MACE-MPA-0 (machine-learned potential) run on barium calcium zirconium oxide (BaCa5ZrO8) (No. 71) finished: Voigt–Reuss–Hill shear modulus = 55.99 GPa, modulus of elasticity (Hill average) = 139.2 GPa, Poisson's ratio from the Hill-averaged bulk and shear moduli = 0.243, longitudinal wave velocity of the polycrystalline aggregate = 6.552 km/s, polycrystalline transverse sound velocity = 3.817 km/s, Debye temperature (elastic) = 499.8 K
DFT (PBEsol) run on strontium niobium oxide (Sr2NbO4) (No. 139) finished: heat of formation = -2.88 eV per atom
hybrid DFT (HSE06) run on Cs2FeBrF6 (No. 139), ferromagnetic (101) sheets with alternating magnetization finished: net magnetization = 0.00 μB per atom
DFT (r2SCAN) run on terbium palladium carbide (TbPdC2) (No. 38), lattice fixed to that of TbNiC2 finished: theoretical bandgap = 0.00 eV
PBEsol+DMFT run on nickel palladium germanide (Ni5PdGe3) (No. 38) finished: maximum long-time d-shell magnetic moment in the paramagnetic phase = 0.044 μB, largest instantaneous d-electron local moment = 0.978 μB, quasiparticle mass renormalisation = 1.249
DFT (r2SCAN) run on U2Zr (P6/mmm) (remark: without LO-TO splitting) finished: top zone-centre optical mode = 181 1/cm
BEEF-vdW run on CaGeF6 (P-31c) finished: theoretical bandgap = 6.51 eV
hybrid DFT (HSE06) run on intermetallic RhNi3Al4 (No. 123) finished: lowest zone-center optical phonon frequency (negative if imaginary) = 132.2 1/cm
mBEEF run on Sr4Tl2Ge2BiAs (No. 6) finished: DOS within ~0.2 eV of E_F = 0.127 states/eV per atom
hybrid DFT (HSE06) run on strontium bismuth titanium oxide (SrBi2TiO6) (No. 146) finished: theoretical bandgap = 4.05 eV
PET-OMat-S (machine-learned potential) run on TaNbTi4Mo2 (P-4m2) finished: volume = 16.9 Å³/atom
DFT (PBEsol) run on Co2PdFe2 (C2/m) finished: average Fe-site bond length (12 nearest neighbors) = 2.567 Å
MS1 run on yttrium scandium thallium selenide (YScTl2Se4) (No. 10) finished: m_h* (harmonic average over directions) = 0.263 mₑ
MS-PBEl run on SnHfS2Se2 (C2/m) (remark: doubtful: the gap is so narrow that the bands may be crossed or inverted) finished: theoretical bandgap = 0.04 eV
TPSS run on lead cadmium sulfide (PbCd4S5) (No. 160) finished: electron effective mass = 0.25 mₑ
HSE06+D3 run on osmium oxide (OsO4) (No. 121) finished: bulk elastic modulus = 8 GPa